Simulation summary

DFT-r2SCAN run on Sc2Pd2Ag [P4/mbm], Ni substituting for Pd, 1 in 12 finished: substitution energy = 0.78 eV
PET-OMAD-S (machine-learned potential) run on Cu3NbS3Se [R3m], As substituting for Se, 1 in 4 finished: substitution energy = 1.39 eV
PET-OMat-S (machine-learned potential) run on 4Hc-tantalum diselenide, point defect Na_Ta (site 1 of 2), 1/12 substitution (remark: doubtful: it includes the strain energy of another functional's geometry) finished: substitution energy = 1.94 eV
PET-OMat-S (machine-learned potential) run on Sr2Ir3AgGa4 [C222], point defect Si_Ga (site 3 of 3), 1/12 substitution finished: substitution energy = -0.38 eV
r²SCAN+D3(BJ)-ATM run on cubic scandium oxide, point defect Br_O, 1/24 substitution finished: substitution energy = 6.57 eV
DFT-HSE06 run on Sc3PtNi2 [P4/mmm], point defect Zr_Sc (8-fold site), 1/12 substitution (remark: doubtful) finished: substitution energy = 0.27 eV
SCAN+rVV10 run on In3AsSSe2 [Pmn2_1], point defect Si_As, 1/4 substitution (remark: doubtful: it includes the strain energy of another functional's geometry) finished: substitution energy = 1.54 eV
DFT-r2SCAN run on rock-salt HfN [Fm-3m], Zr substituting for Hf, 1 in 27 (remark: doubtful) finished: substitution energy = -0.18 eV
DFT-r2SCAN run on ordered BeSe0.25Te0.75 [P-4m2], point defect P_Se, 1/8 substitution (remark: doubtful) finished: substitution energy = 1.94 eV
DFT-PBEsol run on Ta5B2Si [Fmmm], Sn substituting for Si, 1 in 4 finished: substitution energy = 2.52 eV
optB88-vdW run on ordered In0.8Al0.2As0.2Sb0.8 [P1], point defect Mg_In (site 2 of 4), 1/12 substitution (remark: doubtful: it includes the strain energy of another functional's geometry) finished: substitution energy = -0.17 eV
PET-OMat-S (machine-learned potential) run on Ba2Pt5Au5 [Pmmm], point defect Pd_Au (6-fold site), 1/10 substitution finished: substitution energy = 0.08 eV